[r²SCAN+rVV10] Ag2HgGeSe2S2 in C2, no. 5: cell volume per atom = 24.0 Å³/atom
[r2SCAN meta-GGA] Sc2SnTe in P4/nmm, no. 129: cell volume per atom = 25.7 Å³/atom